First-principles data

crystal & space group & system & theory & remark & result \\
\hline
HfTi2S4Se2 & P-3m1 & - & rVV10 & - & heat of formation -1.40 eV atom⁻¹ \\
Al2Cu2NiRhTa2 & P-4m2 & - & r2SCAN meta-GGA & - & density of electronic states g(E) within roughly 0.2 eV on either side of the Fermi level 0.315 states/eV per atom \\
Zn2Ni2La4BC & I4/mmm & - & MACE-MPA-0 (machine-learned potential) & - & average volume per atom 21.6 Å³ per atom \\
NbP & R3m & - & HSE06 hybrid DFT & - & density of electronic states g(E) within roughly 0.2 eV on either side of the Fermi level 0.478 states/eV per atom; Fermi-surface average of v_F 4.508 10⁵ m/s \\
V4IBr7 & P3m1 & - & rVV10 & not the ground state & VRH Poisson's ratio 0.277 \\
Ga5InP4As2 & P1 & - & HSE06 hybrid DFT & - & heat of formation -0.46 eV atom⁻¹ \\
InCa2O3Cl & P4/nmm & - & DFT (PBEsol) & - & theoretical E_g^dir 3.281 eV \\
BaSiTeO6 & P-6c2 & - & DFT (PBEsol) & - & elastic modulus C33 142.8 GPa; elastic modulus C44 35.39 GPa; VRH Poisson's ratio 0.301; longitudinal wave speed c_L in a polycrystal 5.896 km/s; v_t (polycrystal) 3.147 km/s; θ_D^el 435.9 K \\
IrCsTe2 & P63/mmc & - & DFT-LDA & - & average volume per atom 28.8 Å³ per atom \\
Mg4ZnS5 & R3m & - & SevenNet-l3i5+D3(BJ) (machine-learned potential) & - & elastic modulus C44 16.71 GPa; VRH Poisson's ratio 0.357; longitudinal wave speed c_L in a polycrystal 6.030 km/s; v_t (polycrystal) 2.840 km/s; θ_D^el 341.0 K \\
SbNO & I212121 & - & r2SCAN+D3(BJ) & - & average volume per atom 19.3 Å³ per atom \\
Hg2SeTe & P3m1 & +2.25% uniaxial strain along [1-100], other dimensions held & DFT (PBEsol) & - & strain energy 3.032 meV per atom; uniaxial stress (tension positive) 1.371 GPa \\
Pd2Cl5F3 & Cm & -1.2% biaxial strain in the (001) plane & HSE06 hybrid DFT & - & theoretical E_g^dir 1.273 eV \\
MnIn2S2Se2 & P1 & - & r2SCAN meta-GGA & without LO-TO splitting & maximum zone-center phonon frequency (no LO-TO splitting) 310 cm^-1 \\
YCu2ScO4 & P-3m1 & - & rev-vdW-DF2 & - & theoretical band gap 2.53 eV \\
TiLaC & Pmmn & - & DFT (PBEsol) & - & lowest zone-center optical phonon frequency (negative if imaginary) 81.45 cm^-1; electron-phonon coupling strength λ 0.631; electron mean free path at 300 K 2.485 nm \\
FeAlSr6O2 & Fm-3m & -1.5% [111] uniaxial strain & HSE06 hybrid DFT & doubtful: the run may have ended in a false, metastable or unconverged electronic or spin state & magnetic moment per atom 0.14 μB per atom \\
Ti3Se5S & P31m & - & DFT-LDA & - & density of electronic states g(E) within roughly 0.4 eV on either side of the Fermi level 0.384 states/eV per atom \\
Cs2GeCl4Br2 & I4/mmm & - & DFT (PBEsol) & - & elastic modulus C33 15.07 GPa; elastic modulus C44 7.33 GPa; VRH Poisson's ratio 0.265; longitudinal wave speed c_L in a polycrystal 2.250 km/s; v_t (polycrystal) 1.273 km/s; θ_D^el 134.2 K \\
BeO & F-43m & +2% (110) biaxial strain, out-of-plane dimension fixed & r2SCAN meta-GGA & - & strain energy 8.794 meV per atom; average in-plane normal stress (+ tensile, − compressive) 10.46 GPa \\
Cu2SrTe2 & I4/mmm & +1.2% [100] uniaxial strain & DFT (PBEsol) & - & strain energy 0.895 meV per atom; uniaxial stress (tension positive) 1.073 GPa \\
Ba3SeO6 & R-3 & - & PET-OMat-S+D3(BJ) (machine-learned potential) & - & average volume per atom 16.2 Å³ per atom \\
GaAl2AsSb2 & P3m1 & - & PET-OMat-S (machine-learned potential) & - & bulk elastic modulus 51 GPa \\
AlAgPdHf & F-43m & P = 20 GPa & r2SCAN meta-GGA & - & average volume per atom 15.2 Å³ per atom \\
WTi5C6 & P-6m2 & - & r2SCAN meta-GGA & - & heat of formation -0.30 eV atom⁻¹ \\
TiPtS3Te & P3m1 & on the lattice of ZrPtS3Te & r2SCAN+D3(BJ) & without LO-TO splitting & maximum zone-center phonon frequency (no LO-TO splitting) 309 cm^-1 \\
Rh2PtAl3 & P4/mmm & on the lattice of Rh2CuAl3 & optB88-vdW & - & density of electronic states g(E) within roughly 0.2 eV on either side of the Fermi level 0.452 states/eV per atom \\
Pb2TiS3Se3 & P3m1 & - & rVV10 & - & lowest zone-center optical phonon frequency (negative if imaginary) -28.23 cm^-1 \\
LiScRhAs & F-43m & on the lattice of LiScRhSb & HSE06 hybrid DFT & - & theoretical band gap 0.21 eV \\
Pt3RhCa2 & R-3m & +2.25% shear deformation between [1-100] and [0001] & HSE06 hybrid DFT & - & theoretical band gap 0.00 eV \\
AsSCl & P3m1 & - & rev-vdW-DF2 & without LO-TO splitting & maximum zone-center phonon frequency (no LO-TO splitting) 339 cm^-1 \\
MgAg2Se4 & I41/a & - & HSE06 hybrid DFT & - & heat of formation -0.25 eV atom⁻¹ \\